## thermal ALD of Ru on Ru(0001) from RuCl4, then HCHO, doses: 10 Pa for 2 s then 100 Pa for 10 s, with 5 s purges
a mean-field microkinetic model on r2SCAN+rVV10//rev-vdW-DF2 (worse than guessing on published processes) results
remark: this model missed its lab check; the precursor may be bound too weakly, as this method favours another spin; unlimited, CVD-like growth from an endless supply of gas; the outcome rests on a by-product's vapour pressure, which is very unsure
net per-cycle Ru growth at 400 °C: 4.0 atoms/nm²

## Sn–Re pair (neutral atoms, isolated), lowest state found, E_int/Vnn, with Vnn the nuclear repulsion energy
scalar-relativistic r2SCAN results
remark: not checked against measurements
screening function at an interatomic distance of 0.4 Å: 0.0610
screening function at an interatomic distance of 0.45 Å: 0.0475
screening function at an interatomic distance of 0.5 Å: 0.0376
screening function at an interatomic distance of 0.6 Å: 0.0247
screening function at an interatomic distance of 0.7 Å: 0.0165
screening function at an interatomic distance of 0.8 Å: 0.0111